Simulation summary

[a model fitted to full electron-phonon transport (PBEsol, on bands fitted to HSE06's)] WB₂Se₃S [P3m1, no. 156]: maximum p-type power factor (direction-averaged, from a model fitted to full matrix elements) = 19 μW/(cm K²)